r2SCAN+SOC run on Sr3Mg2 (P4/mbm), Zr substitutional on Sr (4-fold site), 1 in 18 finished: D(E) averaged from about 0.4 eV below to about 0.4 eV above E_F = 1.024 states/eV per atom
HSEsol run on Rh3CoAl4 (P4/mmm), neutral vacancy on the Al sublattice (8-fold site), 32-atom cell finished: D(E) averaged from about 0.4 eV below to about 0.4 eV above E_F = 0.178 states/eV per atom, spin polarization ratio near the Fermi energy = 12.35 %, total magnetization of the cell = 2.578 μ_B, largest local spin magnetic moment μ_spin = 1.176 μ_B
r2SCAN run on Nb3V2C2N3 (P3m1), neutral N vacancy (next to 6 Nb), 40-atom cell finished: D(E) averaged from about 0.4 eV below to about 0.4 eV above E_F = 0.484 states/eV per atom
r2SCAN run on Ba2Ag3GaAl4 (P-4m2), Mg substitutional on Ag (4-fold site), 16.7% Mg finished: D(E) averaged from about 0.4 eV below to about 0.4 eV above E_F = 0.523 states/eV per atom
r2SCAN+rVV10 run on ScV2AlO6 (R3), Si substituting for Al, 1 in 4 (remark: doubtful: the average over energy may be far from the value at the Fermi level itself, and can even change the other way) finished: D(E) averaged from about 0.4 eV below to about 0.4 eV above E_F = 0.239 states/eV per atom
r2SCAN run on TaNb4Cu4Si4 (I4/m), neutral vacancy on the Si sublattice, 26-atom cell finished: D(E) averaged from about 0.4 eV below to about 0.4 eV above E_F = 0.417 states/eV per atom
r2SCAN run on ordered InP0.375Sb0.625 (P4mm), Si substitutional on P (site 1 of 3), 1 in 6 finished: D(E) averaged from about 0.4 eV below to about 0.4 eV above E_F = 0.374 states/eV per atom
HSE06+D3(BJ) run on ordered TaWS0.5Se3.5 (P3m1) finished: D(E) averaged from about 0.4 eV below to about 0.4 eV above E_F = 0.293 states/eV per atom